Sc4Pd7Ge6 [Im-3m] / the RPA on a reaction (on r2SCAN's orbitals, with some energies from r2SCAN) (remark: from its rivals) / energy given off on taking up N2 by the RPA 4.47 eV per molecule
TaNiB2 [Pnma] / the RPA on a reaction (on r2SCAN's orbitals) / energy given off on taking up N2 by the RPA 4.04 eV per molecule
C40 TaSi2 [P6422] / the RPA on a reaction (on r2SCAN's orbitals) / energy given off on taking up N2 by the RPA 3.82 eV per molecule